hybrid DFT (HSE06) gives Al4V in I4/m, no. 87 a computed band gap of 0.00 eV.

hybrid DFT (HSE06) gives Sb3GaN4 in P3m1, no. 156 a computed band gap of 0.84 eV.

HSE06+D3(BJ) gives Ga2S3 in R-3m, no. 166 (at 1.5 GPa) a computed band gap of 0.82 eV. Experimentally, Ga2S3 (Cc) at ambient pressure has a band gap of 3.2 eV.

r²SCAN+rVV10 predicts that SnNb3S5Se3 in P3m1, no. 156 has a computed band gap of 0.00 eV.

vdW-DF-cx gives FeSi2 in Fm-3m, no. 225 a computed band gap of 0.00 eV. Experiment gives FeSi2 (β, Cmce) a band gap of 0.85 eV (direct).

hybrid DFT (HSE06) gives CaSrBa2Se3S in C2/m, no. 12 (C2/m ordering, 42% unlike pairs) a computed band gap of 2.84 eV.

DFT-PBEsol predicts that Pd4RhSc5 in P4/mmm, no. 123 ((100) plane strained biaxially by -2%) has a computed band gap of 0.00 eV.

optPBE-vdW predicts that NbPtPb in P-62m has a computed band gap of 0.00 eV.

DFT-PBEsol predicts that Ga2Pt2ScAl in P-3m1, no. 164 has a computed band gap of 0.00 eV.

hybrid DFT (HSE06) gives ZnLi3Co8Ge4 in I4/mmm, no. 139 a computed band gap of 0.00 eV.

hybrid DFT (HSE06) predicts that K2AgAsSeS3 in Cm has a computed band gap of 1.97 eV.

hybrid DFT (HSE06) gives ordered PbS0.75Se0.25 in Amm2, no. 38 a computed band gap of 1.59 eV.

optB88-vdW gives W2B in I4/mcm, no. 140 a computed band gap of 0.00 eV. When it is measured, the band gap is 0 eV (a metal, no gap).

BLYP gives InIr4Ca2Ge3 in P-4m2, no. 115 (-3.6% [001] uniaxial strain) a computed band gap of 0.00 eV.

rSCAN gives ZnCdMg2O4 in P3m1, no. 156 (+2.4% biaxial strain parallel to (0001), zero out-of-plane strain) a computed band gap of 1.22 eV.

r²SCAN+rVV10 gives Ge3Cl2Br4 in P-3m1, no. 164 ((0001) plane strained biaxially by +2.4%) a computed band gap of 2.40 eV.

hybrid DFT (HSE06) gives Al2Pd in Fm-3m, no. 225 a computed band gap of 0.00 eV.

hybrid DFT (HSE06) predicts that Zr2Si in I4/mcm, no. 140 (+2.4% [110] uniaxial strain) has a computed band gap of 0.00 eV. As measured, unstrained Zr2Si (tetragonal, I4/mcm) has a band gap of 0 eV (metallic, no gap).

r²SCAN0 predicts that Mg2CdZnS4 in P1 has a computed band gap of 4.23 eV.

rVV10 gives C8H6O4 in P-1 (at 1 GPa) a computed band gap of 2.44 eV.

DFT (LDA) gives Sn2CdS3 in I4/mmm a computed band gap of 0.00 eV.

hybrid DFT (HSE06) predicts that BiY2O2 in I4/mmm, no. 139 has a computed band gap of 0.00 eV. When BiY2O2 (I4/mmm) is measured, the band gap is 0 eV (a metal, no gap).

r²SCAN+D3(BJ) gives C9H5N in P-1, no. 2 (at 0.5 GPa) a computed band gap of 3.05 eV.

PBE0 predicts that Ca2SrAs2 in P-3m1, no. 164 has a computed band gap of 2.84 eV.